First-principles data

HSE06 hybrid DFT gives BiAl(BO3)2 [C2] a computed least direct gap of 6.01 eV.

r2SCAN meta-GGA predicts that the (110) surface of SrCaMgTeO6 [Pc] has a surface energy of 1.37 J/m².

r2SCAN meta-GGA gives AgTi2(PO4)3 [R-3c] a net moment of 0.00 μB per atom.

r2SCAN meta-GGA predicts that Pt5TaTi2 [#72] has a density of 16.54 g/cm³, an energy above competing phases of 28 meV/atom, a cohesive energy of 6.63 eV/atom and a states at Fermi level of 0.44 per eV per atom.

the study of a defect (r²SCAN, against HSE06's band edges) predicts that Cu_Zn in As3SbSi2Zn2 [#5] has a defect's formation energy in mid-gap, under the growth that favours it of 0.44 eV.

r²SCAN+rVV10 predicts that a (0 1 0)-oriented surface of Gd2Os [#11] has a work function of 3.01 eV.

r2SCAN meta-GGA predicts that B3ScW [#63] has a shear modulus of 235 GPa and a Young's modulus of 543 GPa.

r2SCAN meta-GGA predicts that a (1 1 0)-oriented surface of BaPt5Si2 [#71] has a surface energy of 1.10 J/m².

r2SCAN meta-GGA predicts that a (1 1 3)-oriented surface of BNi5Si [#123] has a surface energy of 2.43 J/m².

r2SCAN meta-GGA gives the (0001) surface of CaPd2Ga [P63/mmc] a work function of 2.34 eV.

r²SCAN+rVV10 gives a (1 0 2)-oriented surface of As2CaNi2 [#139] (NM calculation) a surface energy of 1.02 J/m².

r²SCAN+U+rVV10 gives AsNiO3 [#1] a net moment of 0.00 μB per atom.

r2SCAN meta-GGA gives Al20Cr2Zr [#227] an energy of formation of -0.11 eV per atom.

RPBE predicts that La2Ag5Al5 [Pmmm] has an adsorption energy of O by RPBE of -2.40 eV.

r2SCAN meta-GGA predicts that LiLa2MoO6 [P21/c] has a bulk modulus of 105 GPa.

r2SCAN meta-GGA gives GaMn7N [#99] a bulk modulus of 89 GPa.